DFT results

When Ag1 Pt2 V1 (P4/mmm) is calculated with PET-OMat-S (machine-learned potential), the Voigt–Reuss–Hill shear modulus is 68.71 GPa, the Hill-averaged Young's modulus is 181.4 GPa, the elastic stiffness coefficient c11 is 299.4 GPa, the elastic stiffness coefficient c12 is 84.60 GPa, the elastic stiffness coefficient c13 is 126.7 GPa and the elastic stiffness coefficient c33 is 240.0 GPa.
When Cd2 Mg2 Te5 Zn1 (I-4m2) is calculated with PET-MAD-S 1.6 (machine-learned potential), the Voigt–Reuss–Hill shear modulus is 14.45 GPa, the Hill-averaged Young's modulus is 38.51 GPa, the elastic stiffness coefficient c11 is 61.44 GPa, the elastic stiffness coefficient c12 is 19.59 GPa, the elastic stiffness coefficient c13 is 32.48 GPa and the elastic stiffness coefficient c33 is 52.20 GPa.